First-principles data

formula & space group & method & remark & mixing enthalpy with respect to I$\bar{4}$2m Ag$_{2}$CdGeS$_{4}$ and I$\bar{4}$2m Ag$_{2}$CdGeSe$_{4}$ [meV per atom] \\
\hline
Ag$_{2}$CdGeSe$_{3}$S & #8 & HSE06 & doubtful: it includes the strain energy of another functional's geometry & 2.087 \\